{"formula": "fluorinated monoclinic HfO2(-111) surface with 18.3 F atoms per nm²", "case": "recoil ejection of HfF from the surface, kick along the outward normal to the group HfF as a whole, which has 4 Hf-O and 4 Hf-F bonds to the surface and whose Hf lies 2.02 Å below the highest atom, 1.31 nm² cell at 0 K", "xc": "r²SCAN+rVV10 on r²SCAN geometries", "remark": "not checked against measurements", "frozen-atom removal energy (to take neutral HfF far away with every atom frozen) [eV]": 20.82}
{"formula": "rearranged bare m-ZrO2 (001)", "case": "recoil ejection of O from the surface, kick along the outward normal to the O atom, which has 3 O-Zr bonds to the surface and lies 1.62 Å below the highest atom, 1.07 nm² cell at 0 K", "xc": "HSE06 on r²SCAN geometries", "remark": "not checked against measurements", "frozen-atom removal energy (to take neutral O far away with every atom frozen) [eV]": 9.26}
{"formula": "clean TiN(100) surface after addition of 1.4 F/nm²", "case": "recoil ejection of TiF from the surface, kick along the outward normal to the group TiF as a whole, which has 5 Ti-N bonds to the surface and whose Ti lies 1.83 Å below the highest atom, 0.71 nm² cell at 0 K", "xc": "r²SCAN+rVV10 on r²SCAN geometries", "remark": "not checked against measurements", "frozen-atom removal energy (to take neutral TiF far away with every atom frozen) [eV]": 8.59}
{"formula": "initially bare β-Si3N4(10-10), then modified (added HF: 6.8 per nm²)", "case": "recoil ejection of NH3 from the surface, kick along the outward normal to the group NH3 as a whole, which has no covalent bonds to the surface and whose N lies 0.69 Å below the highest atom, 1.32 nm² cell at 0 K", "xc": "r²SCAN", "remark": "not checked against measurements", "frozen-atom removal energy (to take neutral NH3 far away with every atom frozen) [eV]": 0.55}
{"formula": "bare α-Al2O3(0001) treated so that O is replaced by 2 F (0.7 per nm²)", "case": "recoil ejection of AlF from the surface, kick along the outward normal to the group AlF as a whole, which has 2 Al-O and 1 Al-F bonds to the surface and whose Al lies 1.63 Å below the highest atom, 1.37 nm² cell at 0 K", "xc": "r²SCAN+rVV10 on r²SCAN geometries", "remark": "not checked against measurements", "frozen-atom removal energy (to take neutral AlF far away with every atom frozen) [eV]": 10.93}
{"formula": "initially bare Mo(110), then modified (added S: 7.2 per nm²)", "case": "recoil ejection of S from the surface, kick along the outward normal to the S atom, which has 4 S-Mo bonds to the surface and lies 0.01 Å below the highest atom, 0.84 nm² cell at 0 K", "xc": "PBEsol on r²SCAN geometries", "remark": "the same calculation in r2SCAN missed its lab check on differences between elements' cohesive energies", "frozen-atom removal energy (to take neutral S far away with every atom frozen) [eV]": 6.44}
{"formula": "Ge(100)-(2×1) with one SH and one H on each dimer, all SH on the same side of the dimer row", "case": "recoil ejection of H from the surface, kick along the outward normal to the H atom, which has 1 H-Ge bond to the surface and lies 0.89 Å below the highest atom, 1.28 nm² cell at 0 K", "xc": "r²SCAN", "remark": "this method missed its lab check on differences between elements' cohesive energies", "frozen-atom removal energy (to take neutral H far away with every atom frozen) [eV]": 3.16}
{"formula": "free sheet of graphene", "case": "recoil ejection of C from the surface, kick 25° from the outward normal at a random open azimuth to the C atom, which has 3 C-C bonds to the surface and is outermost, 3.91 nm² cell at 0 K", "xc": "r²SCAN+rVV10 on r²SCAN geometries", "remark": "the same calculation in r2SCAN missed its lab check on differences between elements' cohesive energies; may be of another electronic state than r2SCAN's", "frozen-atom removal energy (to take neutral C far away with every atom frozen) [eV]": 15.54}
{"formula": "initially bare MgO(100) surface with O replaced by 2 F (0.7 per nm²)", "case": "recoil ejection of F from the surface, kick along the outward normal to the F atom, which has 2 F-Mg bonds to the surface and is outermost, 1.41 nm² cell at 0 K", "xc": "r²SCAN", "remark": "not checked against measurements", "frozen-atom removal energy (to take neutral F far away with every atom frozen) [eV]": 6.91}
{"formula": "α-cristobalite SiO2(101) with 4.9 F per nm², then modified (O replaced by 2 F: 3.7 per nm²)", "case": "recoil ejection of OSiF3 from the surface, kick along the outward normal to the group OSiF3 as a whole, which has 1 O-Si bond to the surface and whose O lies 2.54 Å below the highest atom, 1.63 nm² cell at 0 K", "xc": "r²SCAN+rVV10 on r²SCAN geometries", "remark": "not checked against measurements", "frozen-atom removal energy (to take neutral OSiF3 far away with every atom frozen) [eV]": 6.71}
{"formula": "initially bare Si(100), with buckled dimers (p(2×2)), then modified (added H: 8.5 per nm²)", "case": "recoil ejection of SiH2 from the surface, kick along the outward normal to the group SiH2 as a whole, which has 2 Si-Si bonds to the surface and whose Si lies 1.28 Å below the highest atom, 1.18 nm² cell at 0 K", "xc": "r²SCAN", "remark": "this method missed its lab check on differences between elements' cohesive energies", "frozen-atom removal energy (to take neutral SiH2 far away with every atom frozen) [eV]": 5.08}
{"formula": "reconstructed a-InGaZnO4 surface with OH", "case": "recoil ejection of In from the surface, kick along the outward normal to the In atom, which has 6 In-O bonds to the surface and lies 2.19 Å below the highest atom, 1.16 nm² cell at 0 K", "xc": "r²SCAN", "remark": "not checked against measurements; a learned potential made the glass", "frozen-atom removal energy (to take neutral In far away with every atom frozen) [eV]": 12.39}